Simulation summary

| formula | symmetry | case | theory | remark | Seebeck coefficient at 600 K and a carrier concentration of 1e+18 cm⁻³ [μV/K] | Seebeck coefficient at 600 K and a carrier concentration of 1e+19 cm⁻³ [μV/K] | Seebeck coefficient at 600 K and a carrier concentration of 1e+20 cm⁻³ [μV/K] | Seebeck coefficient at 600 K and a carrier concentration of 1e+21 cm⁻³ [μV/K] |
|---|---|---|---|---|---|---|---|---|
| TlHCO2 | Pnna, no. 52 | valence-band holes | HSE06 + spin-orbit coupling | - | 661 | 463 | 267 | 92 |
| Mo1 N2 Zn1 | P63/mmc, no. 194 | valence-band holes | r2SCAN + spin-orbit coupling | The undoped crystal's own electrons and holes change the coefficient by 10 μV/K or more up to 10¹⁹ per cm³ at 600 K and up to 10¹⁹ at 900 K, and the second set's often at heavier doping and lower temperature too. Those values, of which some even have their sign reversed, hang on the gap, and on giving electrons and holes the same relaxation time. r2SCAN usually makes a gap too narrow. HSE06 gives these bands a gap of 0.98 eV | 105 | 340 | 173 | 48 |
| Cd2 Ge1 P4 | Pnma, no. 62 | conduction electrons | HSE06 + spin-orbit coupling | - | -602 | -404 | -211 | -54 |
| O12 S3 Zn1 Zr1 | R3c, no. 161 | conduction electrons | HSE06 + spin-orbit coupling | - | -752 | -553 | -354 | -152 |